First-principles data

YNbO4 (yttrium orthoniobate) [P21, no. 4], strontium at the yttrium position (Sr_{Y}), 1 of 4 replaced | PW91 (remark: doubtful: it includes the strain energy of another functional's geometry) | substitutional energy: 4.39 eV